Simulation summary

Task: estimate the DFT-r2SCAN result for Ge$_{5}$SSe$_{4}$ (space group C2/m).
Answer: mean distance from the Ge site to its 6 nearest neighbours 2.789 Å

Q: What does r2SCAN+rVV10 give for Ge$_{2}$TeSe$_{4}$S$_{2}$ (space group C2)?
A: The mean distance from the Ge site to its 6 nearest neighbours is 2.526 Å.

Q: What does r2SCAN+D3(BJ) give for GeSn$_{2}$Se$_{6}$ (space group C2/m)?
A: The mean distance from the Ge site to its 6 nearest neighbours is 2.592 Å.

Task: estimate the r2SCAN+rVV10 result for Ge$_{3}$S$_{4}$Te$_{2}$ (space group P3m1) (on the lattice of Sn3S4Te2) (remark: doubtful: two programs disagree under rVV10).
Answer: mean distance from the Ge site to its 6 nearest neighbours 2.635 Å

Q: What does r2SCAN+D3(BJ) give for Ge3S5Se (space group Cm)?
A: The mean distance from the Ge site to its 6 nearest neighbours is 2.428 Å.

Q: What does DFT-r2SCAN give for GeSi3O8 (space group C2/m)?
A: The mean distance from the Ge site to its 6 nearest neighbours is 1.868 Å.

Task: estimate the DFT-HSE06 result for Mg2Ge4S3Se3 (space group Cm).
Answer: mean distance from the Ge site to its 6 nearest neighbours 2.804 Å

Q: What does DFT-HSE06 give for Hf$_{2}$GePtS$_{8}$ (space group C2/m)?
A: The mean distance from the Ge site to its 6 nearest neighbours is 2.432 Å.